First-principles data

tetragonal Ta3Co5B2 (P4/mbm, #127), (001)-oriented surface, top layer Ta3B2, then 5 Co by DFT (r2SCAN) → work function Φ 3.97 eV
cubic Cu7Ag (Fm-3m, #225), (110)-oriented surface, top layer 4 Cu, then Cu3Ag by DFT (r2SCAN) → work function Φ 4.42 eV